Simulation summary

Within PBEsol ΔSCF on r2SCAN+rVV10 geometries, a surface Ni atom (bonded to 6 Al and 4 Ni, and to S of the adsorbate; 0.1 Å above the adsorbate-free surface's top heavy atom) beside intact adsorbed BuSH on clean NiAl(110) (areal coverage of 1.08 per square nanometer) (remark: its lab check passed, but had no case like this) is found to have a Ni 2p3/2 core-level binding energy (CLBE, Fermi-level reference, aligned to one measured peak) of 852.78 eV and a Ni 2p3/2 CLS relative to the substrate component of -0.09 eV.
Within RPBE ΔSCF on r2SCAN+rVV10 geometries, a surface Ni atom (bonded to 4 Si, and to Cl and Mo of the adsorbate; 0.3 Å above the adsorbate-free surface's top heavy atom) beside intact adsorbed MoOCl4 on clean NiSi(010) surface (indexed in Pnma with b as the shortest axis) (areal coverage of 0.89 per square nanometer) (remark: its lab check passed, but had no case like this; the thin slab distorts; the surface is metastable, as it has a lower form; its calibration, in a metal, may not carry over; at best metastable, as a reacted form is lower) is found to have a Ni 2p3/2 core-level binding energy (CLBE, Fermi-level reference, aligned to one measured peak) of 852.94 eV.